First-principles data

Zn₇CdSe₈ in F-43m by r2SCAN shifted to the HSE06 gap => α_direct at λ = 589 nm 0.00 per μm, limiting efficiency of a 0.5-micrometre-thick solar cell based on the direct absorption spectrum 17.1 %
Cr₄GaAgS₈ in F-43m by r2SCAN shifted to the HSE06 gap => α_direct at λ = 589 nm 1.3 per μm, limiting efficiency of a 0.5-micrometre-thick solar cell based on the direct absorption spectrum 21.7 %
GaInFr₂Cl₆ in Fm-3m by r2SCAN+rVV10 shifted to the HSE06 gap => α_direct at λ = 589 nm 0.00 per μm, limiting efficiency of a 0.5-micrometre-thick solar cell based on the direct absorption spectrum 2.6 %
AmMnSrRaO₆ in F-43m by r2SCAN+U shifted to the HSE06 gap => α_direct at λ = 589 nm 0.00 per μm, limiting efficiency of a 0.5-micrometre-thick solar cell based on the direct absorption spectrum 7.3 %
MgY₂Te₄ in Fd-3m by r2SCAN shifted to the HSE06 gap + SOC => α_direct at λ = 589 nm 0.91 per μm, limiting efficiency of a 0.5-micrometre-thick solar cell based on the direct absorption spectrum 10.7 %
YbFrCl₃ in Pm-3m by r2SCAN shifted to the HSE06 gap + SOC => α_direct at λ = 589 nm 0.00 per μm, limiting efficiency of a 0.5-micrometre-thick solar cell based on the direct absorption spectrum 9.1 %
silver astatide in F-43m by r2SCAN+rVV10 shifted to the HSE06 gap => α_direct at λ = 589 nm 6.2 per μm, limiting efficiency of a 0.5-micrometre-thick solar cell based on the direct absorption spectrum 31.8 %
PbPdTi in F-43m by r2SCAN shifted to the HSE06 gap => α_direct at λ = 589 nm 94 per μm, limiting efficiency of a 0.5-micrometre-thick solar cell based on the direct absorption spectrum 8.2 %
ZrRhBi in F-43m by r2SCAN shifted to the HSE06 gap => α_direct at λ = 589 nm 11 per μm, limiting efficiency of a 0.5-micrometre-thick solar cell based on the direct absorption spectrum 20.6 %
Ta₃AgBa₄O₁₂ in Im-3m by r2SCAN shifted to the HSE06 gap => α_direct at λ = 589 nm 0.00 per μm, limiting efficiency of a 0.5-micrometre-thick solar cell based on the direct absorption spectrum 4.6 %
BiAgFr₂Cl₆ in Fm-3m by r2SCAN shifted to the HSE06 gap + SOC => α_direct at λ = 589 nm 0.00 per μm, limiting efficiency of a 0.5-micrometre-thick solar cell based on the direct absorption spectrum 5.0 %
Cs₂FeCrC₆N₆ in Fm-3m by r2SCAN shifted to the HSE06 gap => α_direct at λ = 589 nm 4.7 per μm, limiting efficiency of a 0.5-micrometre-thick solar cell based on the direct absorption spectrum 10.0 %
Sr₃BaTe₄ in Pm-3m by r2SCAN+rVV10 shifted to the HSE06 gap => α_direct at λ = 589 nm 0.00 per μm, limiting efficiency of a 0.5-micrometre-thick solar cell based on the direct absorption spectrum 7.3 %
tungsten dinitride in Fd-3m by r2SCAN shifted to the HSE06 gap => α_direct at λ = 589 nm 15 per μm, limiting efficiency of a 0.5-micrometre-thick solar cell based on the direct absorption spectrum 32.8 %
Pt₂Y₂S₇ in Fd-3m by r2SCAN shifted to the HSE06 gap => α_direct at λ = 589 nm 15 per μm, limiting efficiency of a 0.5-micrometre-thick solar cell based on the direct absorption spectrum 27.5 %
Cs2HgCoCl6 in Fm-3m by r2SCAN+U+rVV10 shifted to the HSE06 gap => α_direct at λ = 589 nm 0.015 per μm, limiting efficiency of a 0.5-micrometre-thick solar cell based on the direct absorption spectrum 3.5 %
Cr₄Co₃LaO₁₂ in Im-3 by r2SCAN+U shifted to the HSE06 gap => α_direct at λ = 589 nm 0.00 per μm, limiting efficiency of a 0.5-micrometre-thick solar cell based on the direct absorption spectrum 16.0 %
BaS in Pm-3m by r2SCAN+rVV10 shifted to the HSE06 gap => α_direct at λ = 589 nm 0.00 per μm, limiting efficiency of a 0.5-micrometre-thick solar cell based on the direct absorption spectrum 11.6 %
TiVCoAl in F-43m by r2SCAN shifted to the HSE06 gap => α_direct at λ = 589 nm 62 per μm, limiting efficiency of a 0.5-micrometre-thick solar cell based on the direct absorption spectrum 15.8 %
ULuF₆ in Fm-3m by r2SCAN+U shifted to the HSE06 gap => α_direct at λ = 589 nm 0.00 per μm, limiting efficiency of a 0.5-micrometre-thick solar cell based on the direct absorption spectrum 0.4 %
RbBaHgBi in F-43m by r2SCAN shifted to the HSE06 gap + SOC => α_direct at λ = 589 nm 68 per μm, limiting efficiency of a 0.5-micrometre-thick solar cell based on the direct absorption spectrum 22.1 %
NbTiF₆ in I4/mmm by r2SCAN+U shifted to the HSE06 gap => α_direct at λ = 589 nm 0.00 per μm, limiting efficiency of a 0.5-micrometre-thick solar cell based on the direct absorption spectrum 18.6 %
NbIrSn in F-43m by r2SCAN shifted to the HSE06 gap => α_direct at λ = 589 nm 9.5 per μm, limiting efficiency of a 0.5-micrometre-thick solar cell based on the direct absorption spectrum 17.4 %
AgYbFr₂Cl₆ in Fm-3m by r2SCAN+rVV10 shifted to the HSE06 gap => α_direct at λ = 589 nm 0.00 per μm, limiting efficiency of a 0.5-micrometre-thick solar cell based on the direct absorption spectrum 9.4 %